Simulation summary

* InGaAl2S6 [R3]: PBE (remark: doubtful: it includes the strain energy of another functional's geometry) formation energy -0.8 eV per atom